First-principles data

We ran r2SCAN on Cr$_\text{C}$ in 3C-SiC (F-43m, cubic) (charge state +2, 2 unpaired electrons, off-site Cr resembling a vacancy-interstitial pair) and found that its shortest Cr–C distance among the neighbors of Cr and of its initial site is 2.03 Å, its length of each of the 2nd through 3rd shortest Cr–C contacts, counting neighbors of Cr and of its unrelaxed position is 2.07 Å, its Cr–Si distance for the 3 nearest Si atoms among the neighbors of Cr and of its initial site is 2.23 Å and its interatomic distance between Cr and the 4th nearest of the silicon atoms neighboring it or its starting position is 3.39 Å.